Calculated properties

wurtzite ZnO, Cu_Zn–N_O, charge -1, spin 1/2, about C3v symmetry, nucleus: Zn with 4 O at 1.95 to 1.99 Å, 3.22 Å from the atom with the most spin, mean of 6 alike by hybrid DFT (HSE06) => quadrupole coupling eQVzz/h of ⁶⁷Zn -5.29 MHz, field-gradient asymmetry η 0.38, net spin on the atom (in its Voronoi cell) -0.001 electrons